Calculated properties

grain boundary diffusion of B along the Σ5 (310)[001] symmetric tilt grain boundary in fcc Rh by DFT-PBEsol (remark: the same calculation in r2SCAN missed its lab check) → energy of the substitutional B above the most stable state of B there 1.44 eV, energy of the interstitial B above the most stable state of B there 0.00 eV
B diffusion along the Σ9 (114)[1-10] symmetric tilt grain boundary in bcc W by DFT-PBEsol (remark: the same calculation in r2SCAN missed its lab check) → energy of the substitutional B above the most stable state of B there 2.04 eV, energy of the interstitial B above the most stable state of B there 0.00 eV